Calculated properties

1. Os₃O₆BrCl₅ [Fmm2]: vdW-DF-cx (remark: doubtful: the average over energy may be far from the value at the Fermi level itself, and can even change the other way) D(E) averaged from about 0.4 eV below to about 0.4 eV above E_F 0.655 states/eV per atom
2. LaRu2Sb2 [I4/mmm]: MACE-MPA-0 (machine-learned potential) B_0 99 GPa
3. Au₄Ag₃In₂ intermetallic [C2/m]: OFR2 cell volume per atom 17.8 Å³ per atom
4. Y5BSe4 [I4/m], neutral Y vacancy (next to 2 B and 4 Se), 40-atom cell: r2SCAN+SOC D(E) averaged from about 0.4 eV below to about 0.4 eV above E_F 0.282 states/eV per atom